First-principles data

HgZn4As3 (R-3m), on the lattice of NaZn4As3 by DFT-PBEsol => D(E) averaged from about 0.2 eV below to about 0.2 eV above EF 0.278 states/eV per atom
MgPt2 intermetallic (Fd-3m), lattice parameters set to MgNi2 values by SCAN+rVV10 => D(E) averaged from about 0.2 eV below to about 0.2 eV above EF 0.610 states/eV per atom
Cd2HgSe3 (cadmium mercury selenide) (I4/mmm) by DFT-PBEsol => D(E) averaged from about 0.2 eV below to about 0.2 eV above EF 0.360 states/eV per atom
TiMo intermetallic (Pmmn) by WC => D(E) averaged from about 0.2 eV below to about 0.2 eV above EF 0.978 states/eV per atom